DFT results

| Crystal | Space group | Functional | Remark | Formation energy [eV/atom] |
|---|---|---|---|---|
| Ag3Cu3Pb2 | Pmm2 | PBE+SOC | doubtful: it includes the strain energy of another functional's geometry | 0.26 |
| YGa4N5 | Immm | MACE-MPA-0+D3(BJ) (machine-learned potential) | - | -0.44 |
| HfZr2O6 | P-3m1 | LDA | doubtful: it includes the strain energy of another functional's geometry | -3.95 |
| Cu2HgO4 | I41/amd | SevenNet-0 (machine-learned potential) | - | -0.43 |